Bi2Ti [I4/mcm], (101)-oriented surface, 11.2 Å thick by r2SCAN => surface energy per unit area 0.69 J m⁻²
BaGa2MgZn2 [P-3m1], (11-20)-oriented surface, 4.4 Å thick by r2SCAN => DOS within ~0.2 eV of EF 0.385 states/eV per atom
Ag2Al2OS3 [C2] by MACE-MPA-0 (machine-learned potential) (remark: doubtful: the cell and its end members may not have kept one structure) => excess enthalpy over a mechanical mixture of I-42d AgAlS2 and I-42d AgAlO2 12.58 meV per atom
Cs2LiO4P [Cmc21], neutral cesium vacancy (7-fold site), simulation box of 32 atoms by PBEsol => calculated largest gap near EF 4.768 eV, calculated energy of the lowest unoccupied state relative to the highest occupied state 0.000 eV